DFT results

Crystal  Symmetry  Case  Functional  E_surf [J m-2]
Al2VTi  I4/mmm, #139  (100)-oriented surface, 9.6 Å slab  r²SCAN+D3(BJ)-ATM  2.2
Ir2Mg4GeSi  P-6m2, #187  (11-20)-oriented surface, 10.5 Å slab  DFT (PBEsol)  1.4
SnMnCs2Te4  Fddd, #70  (001)-oriented surface, 19.0 Å slab  DFT (PBEsol)  0.1
ZrNi3Zn2  P-3m1  (10-10) surface, 3.6 Å film  r2SCAN meta-GGA  1.8